crystal; space group; case; theory; remark; atomic volume [Å³/atom]
CdGeBi2; I-42d; -; DFT (LDA); -; 33
NaK2Br3; I4/mmm; -; DFT-r2SCAN; -; 33
SiSn; Cm; at a pressure of 3 GPa; GFN1-xTB (tight binding); doubtful: this method may have relaxed the cell to another structure than the given one; 25
PdAl3; P21/m; -; EAM (force field); doubtful: it relaxed to a cell whose proportions differ from the given one's by over 8%; 16